HSE06 hybrid DFT run on monoclinic hafnium oxide, complex of a substitutional Ta impurity at the Hf site and a substitutional N impurity at the O site, charge +1, spin 1/2, on the O site with 3 Hf at a mean 2.08 Å, about C1 symmetry, nucleus: Ta with 6 O at 1.94 to 2.17 Å and 1 N at 2.02 Å, part of the defect, 2.02 Å from the atom with the most spin (remark: transition-metal guests' couplings missed their lab check; this charge is never the stable one; the PAW potential made test molecules' isotropic parts too large; the isotropic part lacks core polarization; in a test radical the isotropic part was over 25% off the all-electron value) finished: A_iso(¹⁸¹Ta) = -74.5 MHz
DD-PBE0 on HSE06 geometries run on monoclinic zirconia (P21/c), complex of a substitutional Y impurity at the Zr site and a substitutional Ta impurity at the Zr site, charge +1, spin 1/2, about C1 symmetry, nucleus: Ta with 7 O at 1.91 to 2.23 Å, part of the defect, 3.71 Å from the atom with the most spin (remark: transition-metal guests' couplings missed their lab check; the PAW potential made test molecules' isotropic parts too large; the isotropic part lacks core polarization) finished: A_iso(¹⁸¹Ta) = -3.06 MHz